DFT results

We ran PBEsol+D3 on a Cu substitutional on Sn (CuSn) in 4H-tin disulfide (site fraction 1/8) (remark: doubtful: it includes the strain energy of another functional's geometry) and found that its substitution energy is 2.66 eV. When a Pb substitutional on Sn (PbSn) (site 3 of 4) in Sn6AuNi [C2/m] (site fraction 1/24) is calculated with AM05 (remark: doubtful: it includes the strain energy of another functional's geometry), the substitution energy is 0.32 eV. When a neutral H interstitial in Sc2HfRu3 [P4/mmm] (24-atom cell) is calculated with hybrid DFT (HSE06), the DOS within ~0.4 eV of EF is 0.391 states/eV per atom. We ran DFT (r2SCAN) on AgScSrTe3 (100) [P21/m] (16.2 Å thick) and found that its surface formation energy is 0.56 J/m2. We ran PBEsol+D3(BJ) on In5S7 (110) [C2/m] (3.6 Å thick) and found that its DOS within ~0.2 eV of EF is 0.405 states/eV per atom. When a Cd substitutional on In (CdIn) in InCu2 [Fd-3m] (site fraction 1/8) is calculated with DFT (r2SCAN), the a is 7.050 Å, the avg. dopant–NN distance (16 neighbors) is 2.946 Å and the relative change in mean atomic volume is -0.285 %. When Au2K2Cs (100) [Cmc21] (5.1 Å thick) is calculated with hybrid DFT (HSE06), the calculated band gap is 0.00 eV. We ran HISS on AgRbO2 (100) [C2/c] (16.3 Å thick) and found that its electron affinity is 4.04 eV. When the (100) surface of TaVO5 [P4/n] (3.4 Å film) is calculated with WC (remark: doubtful: it includes the strain energy of another functional's geometry), the surface formation energy is 1.58 J/m2. When ZnSi2O5 (001) [Cmcm] (4.9 Å thick) is calculated with hybrid DFT (HSE06), the calculated band gap is 4.57 eV. We ran PET-OMat-S (machine-learned potential) on Al3Au2NiZrSc2 [Amm2] and found that its bulk elastic modulus is 109 GPa. We ran mBEEF on a neutral Cu interstitial in In6ReO12 [R-3] (38-atom cell) and found that its total spin moment per cell is 3 μ_B and its maximum spin magnetic moment on a single atom is 2.335 μ_B. When a neutral missing Au atom (VAu) in NbAuS3 [Cmcm] (calculated in a cell of 30 atoms) is calculated with DFT (r2SCAN), the average outward displacement of the defect's nearest neighbors is 0.036 Å and the displacement d_max of the most displaced host atom is 0.045 Å. When Ir2Zr2Ca [Fmmm] is calculated with DFT (r2SCAN), the DOS within ~0.4 eV of EF is 0.634 states/eV per atom. When a neutral N-on-C antisite defect (NC) in Hf4CN3 [C2/m] (48-atom simulation cell, with respect to the elemental phases) is calculated with PET-OMAD-S (machine-learned potential), the formation enthalpy is -1.69 eV. When cesium magnesium iodide (CsMgI3) [P63/mmc] is calculated with hybrid DFT (HSE06), the enthalpy of formation is -1.49 eV/atom. We ran mBEEF on GaIn4NAs4 (100) [I-4] (18.2 Å thick) and found that its electron affinity is 4.57 eV. We ran hybrid DFT (HSE06) on InMgBa4 (110) [P4/mmm] (6.0 Å thick) (remark: doubtful) and found that its DOS within ~0.2 eV of EF is 1.009 states/eV per atom. We ran DFT (r2SCAN) on a neutral missing N atom (VN) (site 2 of 4) in Ti3Zr5N8 [Cmm2] (calculated in a cell of 32 atoms) and found that its average outward displacement of the defect's nearest neighbors is 0.074 Å and its displacement d_max of the most displaced host atom is 0.140 Å. When HfZr3Bi4 [Pmmn] is calculated with r2SCAN+SOC, the DOS within ~0.4 eV of EF is 0.567 states/eV per atom. When GaMg2Ge (010) [P21/m] (6.0 Å thick) is calculated with hybrid DFT (HSE06), the DOS within ~0.2 eV of EF is 0.237 states/eV per atom. We ran r2SCAN+rVV10 on a Sb substitutional on Hf (SbHf) in 1T-hafnium ditelluride (site fraction 1/9) (remark: doubtful) and found that its DOS within ~0.4 eV of EF is 0.241 states/eV per atom. When a neutral Ti-on-Co antisite defect (TiCo) (4-fold site) in Co7Ti4Ge6 [Im-3m] (calculated in a cell of 34 atoms) is calculated with DFT (r2SCAN), the DOS within ~0.4 eV of EF is 0.592 states/eV per atom, the spin polarization around the Fermi energy is 18.40 %, the total spin moment per cell is 10.6 μ_B and the maximum spin magnetic moment on a single atom is 1.063 μ_B. We ran hybrid DFT (HSE06) on a thin (100)-oriented layer of VCaO3 (~8 Å thick, outermost O replaced by Se) (remark: doubtful) and found that its calculated band gap is 0.47 eV. We ran r2SCAN+SOC on W4V5 [P-3m1] and found that its DOS within ~0.4 eV of EF is 0.965 states/eV per atom. We ran r2SCAN+rVV10+SOC on AuRuTa (110) [I4mm] (11.7 Å thick) and found that its work function Φ is 4.94 eV. When a neutral missing Si atom (VSi) in K3SiTe3 [C2/m] (28-atom simulation cell, with respect to the elemental phases) is calculated with PET-OMat-S (machine-learned potential), the formation enthalpy is 2.51 eV. We ran mBEEF on AlAuPd2 [P4/mmm] and found that its DOS within ~0.4 eV of EF is 0.308 states/eV per atom. We ran DFT (r2SCAN) on Cu3ScY2 (101) [P4/mmm] (12.7 Å thick) and found that its surface formation energy is 1.53 J/m2. We ran DD-RSH-CAM on an As substitutional on O (AsO) (site 1 of 3) in θ-alumina (site fraction 1/36) and found that its calculated gap between the highest occupied and lowest unoccupied levels is 3.154 eV, its total spin moment per cell is 1 μ_B and its maximum spin magnetic moment on a single atom is 0.357 μ_B. When a neutral Ga vacancy (site 1 of 2) in In4Ga2AlAs7 [Cm] (42-atom cell) is calculated with hybrid DFT (HSE06), the calculated gap between the highest occupied and lowest unoccupied levels is 0.000 eV. When CdCa2I6 [C2/m] is calculated with LDA (VWN), the calculated direct band gap is 2.294 eV.